{"formula": "GdKNaO5Ta", "sg": "P4/nmm", "xc": "DFT (r2SCAN)", "density [g/cm³]": 6.05, "energy above competing phases [meV/atom]": -12, "cohesive energy [eV/atom]": 6.09}
{"formula": "MgAl2S4", "sg": "R3m", "xc": "DFT (r2SCAN)", "density [g/cm³]": 2.61, "energy above competing phases [meV/atom]": 48, "cohesive energy [eV/atom]": 4.31}
{"formula": "defect chalcopyrite Ga2HgTe4", "sg": "I-4", "observed": "density 6.42 g/cm³ (direct experimental density, not x-ray)", "xc": "r2SCAN+rVV10", "density [g/cm³]": 6.34, "energy above competing phases [meV/atom]": -20, "cohesive energy [eV/atom]": 2.75}
{"formula": "KNa3O2", "sg": "C2/m", "xc": "DFT (r2SCAN)", "volume [Å³ per atom]": 16.9}
{"formula": "Heusler Cu2InTi", "xc": "DFT (r2SCAN)", "density [g/cm³]": 8.08, "energy above competing phases [meV/atom]": 3, "cohesive energy [eV/atom]": 3.87, "states at Fermi level [per eV per atom]": 0.45}
{"formula": "YIr", "sg": "Cmcm", "case": "(111) surface", "xc": "r2SCAN+rVV10", "surface energy [J/m²]": 1.54}
{"formula": "beryllium-doped BAs with a dopant concentration of 10^19.25 cm⁻³, grown at 850 °C and anion share 1", "xc": "VASP (PBEsol)", "log10 of the holes per cm³": 19.25, "supersaturation [eV]": -0.237}
{"formula": "O3TlV", "sg": "Pbcm", "xc": "hybrid DFT (HSE06)", "calculated least direct gap [eV]": 3.92}
{"formula": "Ag2In3PdY3(11-21) slab", "sg": "P-62m", "xc": "PET-MAD", "adsorption energy of whole N2 by a learned potential, which relaxed the structures [eV]": -1.01}
{"formula": "NiSe2", "sg": "Pnnm", "observed": "NiSe2 (Pa-3): formation enthalpy -115.5 kJ/mol (298.15 K, direct reaction calorimetry)", "xc": "r2SCAN+rVV10", "energy of formation [eV per atom]": -0.31}
{"formula": "CsBi2F7", "sg": "Cmmm", "xc": "DD-r2SCANH with spin-orbit coupling", "excess of the least direct gap over the band gap by DD-r2SCANH [eV]": 0.08}
{"formula": "LaReSi", "sg": "P4/nmm", "xc": "DFT (r2SCAN)", "volume [Å³ per atom]": 22.2}
{"formula": "CsO3Pa", "sg": "P63/mmc", "xc": "r2SCAN+rVV10", "density [g/cm³]": 6.88, "cohesive energy [eV/atom]": 6.51}
{"formula": "Al6GdHo", "sg": "P-6m2", "xc": "DFT (r2SCAN)", "energy of formation [eV per atom]": -0.46}
{"formula": "RhTi2", "sg": "I4/mmm", "xc": "DFT (r2SCAN)", "energy of formation [eV per atom]": -0.67}
{"formula": "GaInSb2 at a strain of +1.1%", "xc": "golden rule on k·p from HSE with spin-orbit coupling, exact exchange interpolated by composition", "radiative coefficient B [10⁻¹⁰ cm³/s]": 0.300}
{"formula": "LiN3Si2", "sg": "Cmc21", "xc": "DFT (r2SCAN)", "binding energy of a hydrogen-like donor [meV]": 223.55, "orbital radius of a hydrogen-like donor [Å]": 3.9, "static permittivity that screens a point charge": 8.4}
{"formula": "Ir2Si2Th", "sg": "I4/mmm", "xc": "DFT (PBEsol)", "density [g/cm³]": 13.27, "states at Fermi level [per eV per atom]": 0.37}
{"formula": "Li3TcO5", "sg": "P-1", "xc": "hybrid DFT (HSE06)", "calculated band gap [eV]": 2.85}
{"formula": "Br2ClFHg2", "sg": "Cm", "xc": "r2SCAN+rVV10", "hole mass in the heaviest direction [mₑ]": 26.64, "holes' distance to the next band at their edge [eV]": 0.30, "electrons' least distance to the next band, among the states near their edge [eV]": 1.38, "holes' least distance to the next band, among the states near their edge [eV]": 0.23}
{"formula": "Ca3Ni5In", "sg": "Imma", "xc": "DFT (PBE)", "net moment [μB per atom]": 0.00}
{"formula": "AlBa3F5Sn", "sg": "R-3m", "xc": "DFT (r2SCAN)", "density [g/cm³]": 4.80, "cohesive energy [eV/atom]": 4.93}
{"formula": "L10 PdZn(211) slab", "xc": "DFT (r2SCAN)", "surface energy [J/m²]": 1.57}
{"formula": "LaNiSb2", "sg": "P4/nmm", "xc": "DFT (r2SCAN)", "energy of formation [eV per atom]": -0.85}